Simulation summary

Within optB86b-vdW on r²SCAN geometries, Rh migration by the vacancy mechanism in TiSi (space group Pnma) (on Ti's site, paired with a vacancy of Ti, axes b < c < a, rich limits set by the pure elements or spontaneous vacancies, ignoring other compounds) (remark: the same calculation in r2SCAN missed its lab check; diffusion in real samples may be far faster) is found to have a Ti-rich activation energy for diffusion via equilibrium vacancies of 5.99 eV and a Si-rich activation energy for diffusion via equilibrium vacancies of 4.44 eV. Vacancy-assisted Co migration in palladium silicide (Pd2Si) (space group #189) (on Pd's site, paired with a vacancy of Pd, rich limits set by the pure elements or spontaneous vacancies, ignoring other compounds) was studied in PBEsol on r²SCAN geometries (remark: the same calculation in r2SCAN missed its lab check; a lower path may be missing; diffusion in real samples may be far faster), where its Pd-rich activation energy for diffusion via equilibrium vacancies equals 3.34 eV and its Si-rich activation energy for diffusion via equilibrium vacancies equals 2.19 eV. Vacancy-assisted Os migration in tantalum hemicarbide (Ta2C) (space group #164) (on Ta's site, paired with a vacancy of Ta, rich limits set by the pure elements or spontaneous vacancies, ignoring other compounds) was studied in r2SCAN (remark: this method missed its lab check; diffusion in real samples may be far faster), where its Ta-rich activation energy for diffusion via equilibrium vacancies equals 8.40 eV and its C-rich activation energy for diffusion via equilibrium vacancies equals 7.30 eV. Within optB86b-vdW on r²SCAN geometries, vacancy-assisted Sb migration in rhenium (Re) (space group #194) (on Re's site, paired with a vacancy of Re) (remark: the same calculation in r2SCAN missed its lab check on differences between solutes) is found to have an activation energy for diffusion including vacancy formation, thermal equilibrium vacancies of 4.73 eV and an activation energy for diffusion with a frozen-in vacancy concentration of 1.39 eV. Within optB86b-vdW on r²SCAN geometries, vacancy-assisted Ni migration in vanadium nitride (VN) (space group #187) (on N's site, paired with a vacancy of N, rich limits set by the pure elements or spontaneous vacancies, ignoring other compounds) (remark: the same calculation in r2SCAN missed its lab check; a lower path may be missing; diffusion in real samples may be far faster) is found to have a V-rich activation energy for diffusion via equilibrium vacancies of 3.41 eV and a N-rich activation energy for diffusion via equilibrium vacancies of 6.15 eV. Diffusion of Ti-site Na via Ti vacancies in Ti2CN (space group #141) (an ordered alloy) was studied in r2SCAN (remark: this method missed its lab check; diffusion in real samples may be far faster), where its diffusion activation energy at the equilibrium vacancy concentration, bulk Ti reference equals 9.84 eV. Vacancy-assisted Pd migration in Ru2Al3 (space group #139) (starting from Pd on Al's site and a vacancy of Al, whose lowest pair has Pd moved to Ru's site, rich limits set by the pure elements or spontaneous vacancies, ignoring other compounds) was studied in RPBE on r²SCAN geometries (remark: the same calculation in r2SCAN missed its lab check; an upper bound; diffusion in real samples may be far faster), where its Ru-rich activation energy for diffusion via equilibrium vacancies equals 2.52 eV and its Al-rich activation energy for diffusion via equilibrium vacancies equals 3.64 eV. Vacancy-assisted Hf migration in titanium silicon carbide (Ti3SiC2) (space group #194) (on Si's site, paired with a vacancy of Si) was studied in RPBE on r²SCAN geometries (remark: the same calculation in r2SCAN missed its lab check; diffusion in real samples may be far faster), where its diffusion activation energy at the equilibrium vacancy concentration, bulk Si reference equals 3.01 eV. Within PBEsol on r²SCAN geometries, vacancy-assisted Au migration in molybdenum phosphide (MoP) (space group #187) (on P's site, paired with a vacancy of P, rich limits set by the pure elements or spontaneous vacancies, ignoring other compounds) (remark: the same calculation in r2SCAN missed its lab check; diffusion in real samples may be far faster) is found to have a Mo-rich activation energy for diffusion via equilibrium vacancies of 3.37 eV and a P-rich activation energy for diffusion via equilibrium vacancies of 4.90 eV. Within optB86b-vdW on r²SCAN geometries, vacancy-assisted Sb migration in niobium carbide (NbC) (space group #225) (on Nb's site, paired with a vacancy of Nb, rich limits set by the pure elements or spontaneous vacancies, ignoring other compounds) (remark: the same calculation in r2SCAN missed its lab check; diffusion in real samples may be far faster) is found to have a Nb-rich activation energy for diffusion via equilibrium vacancies of 8.32 eV and a C-rich activation energy for diffusion via equilibrium vacancies of 8.20 eV. Within PBEsol on r²SCAN geometries, vacancy-assisted Ga migration in niobium nitride (NbN) (space group #187) (on Nb's site, paired with a vacancy of Nb, rich limits set by the pure elements or spontaneous vacancies, ignoring other compounds) (remark: the same calculation in r2SCAN missed its lab check; diffusion in real samples may be far faster) is found to have a Nb-rich activation energy for diffusion via equilibrium vacancies of 6.08 eV and a N-rich activation energy for diffusion via equilibrium vacancies of 3.42 eV. Within RPBE on r²SCAN geometries, vacancy-assisted Cr migration in hafnium (Hf) (space group #194) (on Hf's site, paired with a vacancy of Hf) (remark: the same calculation in r2SCAN missed its lab check on differences between solutes) is found to have an activation energy for diffusion including vacancy formation, thermal equilibrium vacancies of 3.01 eV and an activation energy for diffusion with a frozen-in vacancy concentration of 0.77 eV. Vacancy-assisted Cd migration in tantalum (Ta) (space group #229) (on Ta's site, paired with a vacancy of Ta) was studied in r2SCAN (remark: this method missed its lab check on differences between solutes), where its activation energy for diffusion including vacancy formation, thermal equilibrium vacancies equals 3.87 eV and its activation energy for diffusion with a frozen-in vacancy concentration equals 0.71 eV. Within PBEsol on r²SCAN geometries, Sc migration by the vacancy mechanism in W (space group Im-3m) (on W's site, paired with a vacancy of W) (remark: the same calculation in r2SCAN missed its lab check on differences between solutes) is found to have an activation energy for diffusion including vacancy formation, thermal equilibrium vacancies of 5.15 eV and an activation energy for diffusion with a frozen-in vacancy concentration of 1.73 eV. Ag migration by the vacancy mechanism in RuTi (space group Pm-3m) (on Ru's site, paired with a vacancy of Ru, rich limits set by the pure elements or spontaneous vacancies, ignoring other compounds) was studied in RPBE on r²SCAN geometries (remark: the same calculation in r2SCAN missed its lab check; an upper bound; diffusion in real samples may be far faster), where its Ru-rich activation energy for diffusion via equilibrium vacancies equals 6.09 eV and its Ti-rich activation energy for diffusion via equilibrium vacancies equals 4.61 eV. Vacancy-assisted Sb migration in zirconium (Zr) (space group #194) (on Zr's site, paired with a vacancy of Zr) was studied in PBEsol on r²SCAN geometries (remark: the same calculation in r2SCAN missed its lab check on differences between solutes), where its activation energy for diffusion including vacancy formation, thermal equilibrium vacancies equals 3.04 eV and its activation energy for diffusion with a frozen-in vacancy concentration equals 0.87 eV. Within optB86b-vdW on r²SCAN geometries, Na migration by the vacancy mechanism in Ag (space group Fm-3m) (on Ag's site, paired with a vacancy of Ag) (remark: the same calculation in r2SCAN missed its lab check on differences between solutes) is found to have an activation energy for diffusion including vacancy formation, thermal equilibrium vacancies of 1.47 eV and an activation energy for diffusion with a frozen-in vacancy concentration of 0.52 eV. Within optB86b-vdW on r²SCAN geometries, vacancy-assisted Zn migration in zirconium diboride (ZrB2) (space group #191) (on Zr's site, paired with a vacancy of Zr, rich limits set by the pure elements or spontaneous vacancies, ignoring other compounds) (remark: the same calculation in r2SCAN missed its lab check; may not be converged with the cell's size; diffusion in real samples may be far faster) is found to have a Zr-rich activation energy for diffusion via equilibrium vacancies of 9.97 eV and a B-rich activation energy for diffusion via equilibrium vacancies of 6.81 eV. Vacancy-assisted Bi migration in iridium monosilicide (IrSi) (space group #62) (on Si's site, paired with a vacancy of Si, axes b < a < c, rich limits set by the pure elements or spontaneous vacancies, ignoring other compounds) was studied in r2SCAN (remark: this method missed its lab check; an upper bound; diffusion in real samples may be far faster), where its Ir-rich activation energy for diffusion via equilibrium vacancies equals 2.92 eV and its Si-rich activation energy for diffusion via equilibrium vacancies equals 4.38 eV. Within optB86b-vdW on r²SCAN geometries, vacancy-assisted Al migration in rhodium silicide (RhSi) (space group #62) (on Si's site, paired with a vacancy of Si, axes b < a < c, rich limits set by the pure elements or spontaneous vacancies, ignoring other compounds) (remark: the same calculation in r2SCAN missed its lab check; diffusion in real samples may be far faster) is found to have a Rh-rich activation energy for diffusion via equilibrium vacancies of 2.31 eV and a Si-rich activation energy for diffusion via equilibrium vacancies of 3.88 eV. Vacancy-assisted vanadium migration in ruthenium monosilicide (RuSi) (space group #221) (on Si's site, paired with a vacancy of Si, rich limits set by the pure elements or spontaneous vacancies, ignoring other compounds) was studied in optB86b-vdW on r²SCAN geometries (remark: the same calculation in r2SCAN missed its lab check; the lone guest isn't fully relaxed; a moment differs between the k-meshes; diffusion in real samples may be far faster), where its Ru-rich activation energy for diffusion via equilibrium vacancies equals 3.53 eV and its Si-rich activation energy for diffusion via equilibrium vacancies equals 4.13 eV. Within RPBE on r²SCAN geometries, vacancy-assisted vanadium migration in titanium disilicide (TiSi2) (space group #63) (on Ti's site, paired with a vacancy of Ti, axes a < c < b, rich limits set by the pure elements or spontaneous vacancies, ignoring other compounds) (remark: the same calculation in r2SCAN missed its lab check; an upper bound; diffusion in real samples may be far faster) is found to have a Ti-rich activation energy for diffusion via equilibrium vacancies of 6.82 eV and a Si-rich activation energy for diffusion via equilibrium vacancies of 5.44 eV. Within r2SCAN, vacancy-assisted Li migration in ScAl (space group #221) (on Sc's site, paired with a vacancy of Sc, rich limits set by the pure elements or spontaneous vacancies, ignoring other compounds) (remark: this method missed its lab check; the whole cell distorts, so it may depend on the cell's size; an upper bound; diffusion in real samples may be far faster) is found to have a Sc-rich activation energy for diffusion via equilibrium vacancies of 2.98 eV and an Al-rich activation energy for diffusion via equilibrium vacancies of 1.99 eV. Vacancy-assisted Ir migration in zirconium carbide (ZrC) (space group #225) (on C's site, paired with a vacancy of C, rich limits set by the pure elements or spontaneous vacancies, ignoring other compounds) was studied in r2SCAN (remark: this method missed its lab check; diffusion in real samples may be far faster), where its Zr-rich activation energy for diffusion via equilibrium vacancies equals 2.45 eV and its C-rich activation energy for diffusion via equilibrium vacancies equals 3.59 eV.